DFT results

1. Ga3PAs2 in C2/m, monoclinic, ordering with C2/m symmetry, 50% of pairs unlike: optB88-vdW (remark: doubtful: it includes the strain energy of another functional's geometry) total energy with respect to the C2/m configuration with 56% unlike-atom pairs -3.715 meV atom⁻¹